DFT results

In(001)/RbCl(100) stack by r²SCAN+rVV10 (remark: this method failed a lab check: work of separation) → work of separation W_sep 0.238 J/m2
fcc Co(100)/SnF4(001) stack by r²SCAN+rVV10 → shortest film–substrate distance 2.11 Å, dipole potential step across the interface -2.67 eV